Simulation summary

compound, symmetry, system, theory, remark, result
La2ZnSi, P21/m, "(010) surface, 4.1 Å film", r2SCAN, -, electronic DOS in a window of about ±0.2 eV centered on the Fermi energy 0.873 states/eV per atom
(11-20)-oriented hexagonal MnCuGa surface, "P-6m2, hexagonal", film thickness 10.2 Å, HSE06, -, electronic DOS in a window of about ±0.2 eV centered on the Fermi energy 0.255 states/eV per atom; spin polarization near the Fermi level -21.12 %; largest atomic spin magnetic moment 4.200 Bohr magnetons
(110)-oriented tetragonal TiNbPdZn surface, "P4mm, tetragonal", film thickness 5.9 Å, HSE06, -, electronic DOS in a window of about ±0.2 eV centered on the Fermi energy 0.580 states/eV per atom
YbRu2Si2, -, "(100) film, about 8 Å thick, with Fe for the outermost Ru", r2SCAN, doubtful, electronic DOS in a window of about ±0.2 eV centered on the Fermi energy 0.412 states/eV per atom